First-principles data

DFT-r2SCAN predicts that Co3MnO8 (space group P-3m1, #164) has an enthalpy of formation of -1.25 eV atom⁻¹.

DFT-r2SCAN gives In4C3PH11F12 (space group Cm, #8) an enthalpy of formation of -1.53 eV atom⁻¹.

DFT-r2SCAN gives Ag2HfO3 (space group C2/m, #12) an enthalpy of formation of -1.93 eV atom⁻¹.

DFT-r2SCAN predicts that Sc3GaO4 (space group P21/m) has an enthalpy of formation of -3.03 eV atom⁻¹.

DFT-r2SCAN predicts that CsCl-type CoBe has an enthalpy of formation of -0.17 eV atom⁻¹.

DFT-PBEsol predicts that cubic aluminum monophosphide has an enthalpy of formation of -0.58 eV atom⁻¹. Experiment gives AlP (F-43m) a formation enthalpy of -166.5 kJ/mol (single crystal, 298 K).

r2SCAN+U+rVV10 predicts that CoSnWO6 (space group Pbcn, #60) has an enthalpy of formation of -1.94 eV atom⁻¹.

DFT-r2SCAN predicts that barium digermanide (space group P4332, #212) has an enthalpy of formation of -0.58 eV atom⁻¹.

r2SCAN+rVV10 gives Ti2AsF (space group P21/m, #11) an enthalpy of formation of -1.82 eV atom⁻¹.

r2SCAN+rVV10 predicts that In2SbTe2 (space group R-3m, #166) has an enthalpy of formation of -0.33 eV atom⁻¹.

r2SCAN+rVV10 gives TaPd2Se4 (space group C2/m, #12) an enthalpy of formation of -0.58 eV atom⁻¹.

DFT-r2SCAN gives Al2WO6 (space group P42/mnm, #136) an enthalpy of formation of -2.85 eV atom⁻¹.

r2SCAN+rVV10 predicts that ScSbN (space group P21/m, #11) has an enthalpy of formation of -1.45 eV atom⁻¹.

DFT-r2SCAN predicts that FeRu2B (space group P63/mmc, #194) has an enthalpy of formation of -0.07 eV atom⁻¹.

DFT-r2SCAN gives CaAl4As4S (space group R-3m, #166) an enthalpy of formation of -0.69 eV atom⁻¹.

r2SCAN+rVV10 gives FeHfNS2 (space group P-1, #2) an enthalpy of formation of -1.23 eV atom⁻¹.

DFT-r2SCAN gives Gd2Mg2O5 (space group P-3m1, #164) an enthalpy of formation of -3.30 eV atom⁻¹.

DFT-r2SCAN gives Ti2AuGa (space group Pmmn, #59) an enthalpy of formation of -0.51 eV atom⁻¹.

r2SCAN+rVV10 gives Ag5BiSeS3 (space group P-1, #2) an enthalpy of formation of -0.19 eV atom⁻¹.

DFT-r2SCAN gives BaBiSnF7 (space group P4/nmm, #129) an enthalpy of formation of -2.96 eV atom⁻¹.

PBE0 predicts that Ag2CuF6 (space group P21/c, #14) has an enthalpy of formation of -1.38 eV atom⁻¹.

DFT-r2SCAN gives Cu5ScO4 (space group P21/c) an enthalpy of formation of -1.29 eV atom⁻¹.

DFT-HSE06 gives SrCuZnF7 (space group P21/c, #14) an enthalpy of formation of -2.58 eV atom⁻¹.

r2SCAN+rVV10 gives Fe2ScSbS5 (space group P21, #4) an enthalpy of formation of -0.72 eV atom⁻¹.

DFT-r2SCAN predicts that Y3CuO5 (space group P21/m, #11) has an enthalpy of formation of -3.23 eV atom⁻¹.

r2SCAN+rVV10 predicts that Zr2PtSb4 (space group P21/m, #11) has an enthalpy of formation of -0.68 eV atom⁻¹.

DFT-r2SCAN predicts that Ru5B2 (space group P63/mmc, #194) has an enthalpy of formation of -0.12 eV atom⁻¹.

r2SCAN+rVV10 gives CuPdP2O7 (space group Cc, #9) an enthalpy of formation of -1.72 eV atom⁻¹.

r2SCAN+rVV10 predicts that Cu3WSe5 (space group P-3, #147) has an enthalpy of formation of -0.28 eV atom⁻¹.

rev-vdW-DF2 predicts that SnGeS3 (space group C2/m, #12) has an enthalpy of formation of -0.36 eV atom⁻¹.

r2SCAN+U gives CoNbF6 (space group P-1, #2) an enthalpy of formation of -2.90 eV atom⁻¹.

DFT-r2SCAN gives RhHfO2(BO3) (space group Cc, #9) an enthalpy of formation of -2.44 eV atom⁻¹.